crystal; symmetry; system; method; result
TaOBr₃; No. 39; -; r²SCAN+D3(BJ); "mass per unit volume 4.446 g/cm³; average nearest-neighbor distance ⟨d_NN⟩ 2.196 angstrom; cell length a 8.363 angstrom; cell parameter along the b axis 14.02 angstrom; cell length c 5.565 angstrom; mean first-shell distance at the Ta site 1.809 angstrom"
LaPt₂As; No. 122; -; r2SCAN meta-GGA; "mass per unit volume 10.17 g/cm³; average nearest-neighbor distance ⟨d_NN⟩ 2.549 angstrom; cell length a 5.034 angstrom; cell length c 15.57 angstrom; mean bond length between the La site and its 12 nearest neighbours 3.487 angstrom"
CaFePtSi₂; No. 119; -; r2SCAN meta-GGA; "mass per unit volume 7.165 g/cm³; average nearest-neighbor distance ⟨d_NN⟩ 2.507 angstrom; cell length a 4.015 angstrom; cell length c 9.984 angstrom; mean bond length between the Fe site and its 4 nearest neighbours 2.358 angstrom"
Sc6MgZnO2; Fm-3m; +0.8% biaxial strain in the (110) plane; r2SCAN meta-GGA; "mass per unit volume 3.736 g/cm³; average nearest-neighbor distance ⟨d_NN⟩ 2.393 angstrom; smallest first-neighbour distance of zinc 3.109 angstrom; maximum distance from Zn to its first-shell neighbors 3.145 angstrom; out-of-plane strain normal to (110) -0.356 %"
V₂TaIr₉; No. 123; -; r2SCAN meta-GGA; "mass per unit volume 19.67 g/cm³; average nearest-neighbor distance ⟨d_NN⟩ 2.694 angstrom; cell length a 3.841 angstrom; cell length c 11.52 angstrom; mean bond length between the Ta site and its 12 nearest neighbours 2.745 angstrom"
CaCu₅AlGa; No. 63; -; r2SCAN meta-GGA; "mass per unit volume 6.441 g/cm³; average nearest-neighbor distance ⟨d_NN⟩ 2.538 angstrom; cell length a 5.454 angstrom; cell parameter along the b axis 13.13 angstrom; cell length c 6.543 angstrom; mean first-shell distance at the Cu site 2.823 angstrom"
Mg₂Mn₂S₃Te; No. 160; -; HSE06 hybrid DFT; "mass per unit volume 3.158 g/cm³; average nearest-neighbor distance ⟨d_NN⟩ 2.486 angstrom; cell length a 4.142 angstrom; cell length c 40.59 angstrom; mean bond length between the Mn site and its 4 nearest neighbours 2.487 angstrom"
TaNb₂WS₈; No. 44; -; r²SCAN+rVV10; "mass per unit volume 5.885 g/cm³; average nearest-neighbor distance ⟨d_NN⟩ 2.447 angstrom; cell length a 3.295 angstrom; cell parameter along the b axis 24.16 angstrom; cell length c 5.721 angstrom; mean bond length between the S site and its 3 nearest neighbours 2.455 angstrom"